{"formula": "CF on clean Cu(111)", "case": "coverage 1.14 per nm², intact", "xc": "r2SCAN+rVV10", "remark": "this method missed its lab check", "E_ads (negative for stable adsorption) [eV]": -3.53}
{"formula": "CHF3/C54-TiSi2(001), clean surface", "case": "coverage 0.64 per nm², intact", "xc": "optB88-vdW", "remark": "not checked against measurements; the thin slab distorts; the surface is metastable, as it has a lower form", "E_ads (negative for stable adsorption) [eV]": -0.48}